Task: estimate the PBE0-D3(BJ)//ωB97X-D3(BJ) result for gaseous TaF(NH2) (name: amidofluorotantalum) (remark: not checked against measurements; a ground state's spin is unsure).
Answer: vertical ionization energy 7.32 eV, adiabatic ionization energy 7.12 eV, vertical electron affinity 0.62 eV, adiabatic electron affinity 0.68 eV and anion vertical detachment energy 0.89 eV

Q: What does ωB97M-V//ωB97X-D3(BJ) give for gaseous GeH2(OMe)2 (name: dimethoxygermane) (remark: not checked against measurements)?
A: The vertical ionization energy is 10.25 eV and the adiabatic ionization energy is 9.47 eV.

Q: What does ωB97M-V//ωB97X-D3(BJ) give for gaseous NbF4Cl (name: chlorotetrafluoroniobium) (remark: not checked against measurements)?
A: The vertical ionization energy is 13.01 eV, the adiabatic ionization energy is 11.22 eV, the vertical electron affinity is 1.72 eV, the adiabatic electron affinity is 2.47 eV and the anion vertical detachment energy is 3.09 eV.

Task: estimate the PBE0-D3(BJ)//ωB97X-D3(BJ) result for gaseous WF5(SH) (name: pentafluoro(sulfanyl)tungsten) (remark: not checked against measurements).
Answer: vertical ionization energy 10.96 eV, adiabatic ionization energy 9.95 eV, vertical electron affinity 2.76 eV, adiabatic electron affinity 3.18 eV and anion vertical detachment energy 3.67 eV

Task: estimate the CCSD(T)//ωB97X-D3(BJ) result for gaseous InH2I (name: dihydridoiodoindium) (remark: not checked against measurements).
Answer: vertical ionization energy 9.39 eV, adiabatic ionization energy 8.97 eV and adiabatic electron affinity 1.21 eV

Task: estimate the B2GP-PLYP-D3(BJ)//ωB97X-D3(BJ) result for gaseous Ag(N2) (name: (dinitrogen)silver) (remark: not checked against measurements).
Answer: vertical ionization energy 7.45 eV, adiabatic ionization energy 6.94 eV, vertical electron affinity 1.11 eV, adiabatic electron affinity 1.16 eV and anion vertical detachment energy 1.17 eV

Q: What does B2GP-PLYP-D3(BJ)//ωB97X-D3(BJ) give for gaseous AlMe(NH2)2 (name: diamido(methyl)aluminium)?
A: The vertical ionization energy is 9.17 eV.

Q: What does PBE0-D3(BJ)//ωB97X-D3(BJ) give for gaseous Si(OH)(OMe)3 (name: hydroxytrimethoxysilane) (remark: not checked against measurements)?
A: The vertical ionization energy is 10.03 eV and the adiabatic ionization energy is 9.42 eV.